First-principles data

When I/NbSi2(10-12) (adatom, Si-terminated surface, preadsorbed Cl at 9.1 nm⁻²) (supercell area of 1.53 nm²) is calculated with rev-vdW-DF2 (remark: the surface itself rearranges; the layer rearranges into a higher form than its reference, and a lower one may exist; the layer has a lower arrangement that the search missed; the search may have missed a lower arrangement of the layer; may include a further rebuilding of the surface), the nearest-neighbour I_ads–Si_surf distance is 2.77 Å and the nearest-neighbour I_ads–Nb_surf distance is 2.94 Å.